Ti-Ta-Co compound TiTaCo in Fmmm, #69, +1.5% biaxial strain in the (010) plane
functional: DFT (r2SCAN)
longest distance from Co to its first shell of neighbours: 2.598 Å
strain normal to the (010) plane: -1.877 %

Co-Ni compound CoNi5 in P2/m, #10, +1% biaxial strain in the (100) plane
functional: DFT (PBEsol)
longest distance from Co to its first shell of neighbours: 2.465 Å
strain normal to the (100) plane: -0.733 %